non-crystalline In–Ga–Zn oxide with [In]:[Ga]:[Zn] = 1:2:1, O atom (neighbours Ga at 1.84 Å (which has 3 O), Ga at 1.86 Å (4 O), Zn at 2.05 Å (5 O); 2.75 Å from the defect) at an O vacancy holding one H (charge 0; as H on metal; the missing O was bonded to 2 Ga and 1 Zn; nearest metals Ga at 1.7 Å, Ga at 1.9 Å, Zn at 2.6 Å, Ga at 3.0 Å and Ga at 3.2 Å) by HSE06 on r²SCAN geometries (remark: not checked against measurements; a learned potential made the glass; it may ionize in a larger cell; this form is never the stable one in HSE06) -> Fermi contact coupling A_iso of ¹⁷O -39.9 MHz, ¹⁷O HFC tensor principal value of least magnitude -29.4 MHz, intermediate-magnitude principal value of the ¹⁷O hyperfine tensor -29.5 MHz, ¹⁷O hyperfine principal value (largest in magnitude) -60.9 MHz